Simulation summary

TiN(100) with each replaced N exchanged for 3 Cl, 2.8 per nm², starting from the bare surface, recoil ejection of TiCl4 from the surface, outward-normal kick to the whole TiCl4 group incl. shared ligands, 1 Ti-N and 4 Cl-Ti bonds to the surface, Ti 0.48 Å below the highest atom, 0.71 nm² cell, 0 K / r2SCAN / average Bader charge on the bonded Ti neighbours prior to recoil: 1.76 e